DFT results

We ran scalar-relativistic r2SCAN on the Rb + Nb system (two neutral atoms in free space) (lowest state identified, spin-unrestricted SCF) and found that its ⟨S²⟩ value at R = 0.7 Å is 2.01, its ⟨S²⟩ value at R = 0.8 Å is 2.01, its ⟨S²⟩ value at R = 0.9 Å is 2.01, its ⟨S²⟩ value at R = 1 Å is 2.03, its ⟨S²⟩ value at R = 1.1 Å is 0.00 and its ⟨S²⟩ value at R = 1.2 Å is 0.00.
When the C + Cu system (two neutral atoms in free space) (lowest state identified, spin-unrestricted SCF) is calculated with scalar-relativistic r2SCAN, the ⟨S²⟩ value at R = 1.5 Å is 3.78.
We ran scalar-relativistic r2SCAN on the Na + Ar system (two neutral atoms in free space) (lowest state identified, spin-unrestricted SCF) and found that its ⟨S²⟩ value at R = 0.9 Å is 0.75, its ⟨S²⟩ value at R = 1 Å is 0.75, its ⟨S²⟩ value at R = 1.1 Å is 0.75, its ⟨S²⟩ value at R = 1.2 Å is 0.75, its ⟨S²⟩ value at R = 1.3 Å is 0.75 and its ⟨S²⟩ value at R = 1.4 Å is 0.75.
When an isolated pair of neutral Fe and As atoms (lowest electronic state found, spin-unrestricted) is calculated with scalar-relativistic r2SCAN, the ⟨S²⟩ value at R = 0.25 Å is 0.76, the ⟨S²⟩ value at R = 0.3 Å is 3.75, the ⟨S²⟩ value at R = 0.35 Å is 0.75, the ⟨S²⟩ value at R = 0.4 Å is 0.76, the ⟨S²⟩ value at R = 0.45 Å is 0.76 and the ⟨S²⟩ value at R = 0.5 Å is 0.76.